VWSi4 (Cmmm), +1% strain applied along the [100] axis by DFT (LDA) -> calculated VBM–CBM gap 0.00 eV
Ga3B3N5As (P3m1), -2.4% biaxial strain in the (0001) plane by r2SCAN+D4 -> calculated VBM–CBM gap 0.00 eV
anatase-type zirconium(IV) oxide by GW (G0W0@PBE) -> calculated VBM–CBM gap 5.65 eV [measured: ZrO2 (phase not stated): band gap 5.8 eV (indirect)]
cubic BaTiO3 (Pm-3m), +2% uniaxial strain along [001] by DFT (LDA) -> calculated VBM–CBM gap 1.60 eV [measured: unstrained BaTiO3 (Pm-3m): band gap 3.41 eV (thermal gap from high-temperature equilibrium conductivity (above 600 C), conductivity minimum vs PO2)]